At the r2SCAN level, layered hexagonal phase of AlN containing zinc at 25% and hafnium at 25% of the cation sites, constrained to stay flat (0 GPa, Al24Zn12Hf12N48 quasirandom supercell, single configuration) (remark: not checked against measurements) shows an energy difference from the wurtzite phase, E − E_wurtzite of 124.7 meV per formula unit. At the r2SCAN level, Li/In co-doped rocksalt ZnO with 8.33% Li and 8.33% In on the cation sites (0 GPa, Zn40Li4In4O48 quasirandom supercell, single configuration) (remark: the same calculation in r2SCAN+rVV10 missed its lab check) shows an energy difference from the wurtzite phase, E − E_wurtzite of 114.0 meV per formula unit. At the LDA level, B3-type GaN with Sc at 37.5% cation-site occupancy (0 GPa, Ga30Sc18N48 quasirandom supercell, single configuration) (remark: not checked against measurements) shows an energy difference from the wurtzite phase, E − E_wurtzite of 62.1 meV per formula unit. At the PBEsol level, B3-type GaN with Er at 4.17% cation-site occupancy (0 GPa, Ga46Er2N48 quasirandom supercell, single configuration) (remark: not checked against measurements) shows an energy difference from the wurtzite phase, E − E_wurtzite of 17.1 meV per formula unit. At the HSE06 on r²SCAN+rVV10 geometries level, zirconium-doped rocksalt Al0.75Sc0.25N, dopant site fraction 12.5%, compensating cation-vacancy site fraction 4.17% (0 GPa, Al28Sc12Zr6N48 quasirandom supercell, single configuration) (remark: the same calculation in r2SCAN+rVV10 missed its lab check) shows an energy difference from the wurtzite phase, E − E_wurtzite of 78.8 meV per formula unit. At the HSE06 on r²SCAN+rVV10 geometries level, zinc blende Al0.67Sc0.33N with Gd on 8.33% of the cation sites (stress-free, one quasi-random Al28Sc16Gd4N48 cell) (remark: not checked against measurements) shows an energy difference from the wurtzite phase, E − E_wurtzite of 131.5 meV per formula unit. At the PBEsol level, B3-type Al0.83Sc0.17N with In at 8.33% cation-site occupancy (0 GPa, Al36Sc8In4N48 quasirandom supercell, single configuration) (remark: not checked against measurements) shows an energy difference from the wurtzite phase, E − E_wurtzite of 57.7 meV per formula unit. According to HSE06 on r²SCAN+rVV10 geometries, layered hexagonal (held flat) Al0.67Sc0.33N with Zn on 18.8% of the cation sites and compensating vacancies on 6.25% of the N sites (stress-free, one quasi-random Al23Sc16Zn9N45 cell) (remark: not checked against measurements) has an energy difference from the wurtzite phase, E − E_wurtzite of 27.1 meV per formula unit. At the LDA level, layered hexagonal phase of GaN containing magnesium at 12.5% and hafnium at 12.5% of the cation sites, constrained to stay flat (0 GPa, Ga36Mg6Hf6N48 quasirandom supercell, single configuration) (remark: not checked against measurements) shows an energy difference from the wurtzite phase, E − E_wurtzite of 266.8 meV per formula unit. According to LDA, Ga-doped layered hexagonal Al0.75Sc0.25N (8.33% of cation sites, layers held flat) (0 GPa, Al32Sc12Ga4N48 quasirandom supercell, single configuration) (remark: not checked against measurements) has an energy difference from the wurtzite phase, E − E_wurtzite of 94.5 meV per formula unit. At the PBEsol level, magnesium and niobium co-doped zinc blende GaN, 8.33 at.% Mg and 4.17 at.% Nb on the cation sublattice (0 GPa, Ga42Mg4Nb2N48 quasirandom supercell, single configuration) (remark: not checked against measurements) shows an energy difference from the wurtzite phase, E − E_wurtzite of 50.5 meV per formula unit. According to r2SCAN, zinc blende AlN with Dy on 8.33% of the cation sites (stress-free, one quasi-random Al44Dy4N48 cell) (remark: not checked against measurements) has an energy difference from the wurtzite phase, E − E_wurtzite of 58.3 meV per formula unit. According to r²SCAN+rVV10, In-doped layered hexagonal GaN (8.33% of cation sites, layers held flat) (0 GPa, Ga44In4N48 quasirandom supercell, single configuration) (remark: not checked against measurements) has an energy difference from the wurtzite phase, E − E_wurtzite of 472.6 meV per formula unit. At the PBEsol level, Gd-doped layered hexagonal AlN (4.17% of cation sites, layers held flat) (0 GPa, Al46Gd2N48 quasirandom supercell, single configuration) (remark: not checked against measurements) shows an energy difference from the wurtzite phase, E − E_wurtzite of 194.5 meV per formula unit. According to HSE06 on r²SCAN+rVV10 geometries, B3-type AlN with In at 8.33% cation-site occupancy (0 GPa, Al44In4N48 quasirandom supercell, single configuration) (remark: not checked against measurements) has an energy difference from the wurtzite phase, E − E_wurtzite of 44.3 meV per formula unit. At the r2SCAN level, Mg/Hf co-doped rocksalt AlN with 16.7% Mg and 16.7% Hf on the cation sites (0 GPa, Al32Mg8Hf8N48 quasirandom supercell, single configuration) (remark: the same calculation in r2SCAN+rVV10 missed its lab check) shows an energy difference from the wurtzite phase, E − E_wurtzite of 161.0 meV per formula unit.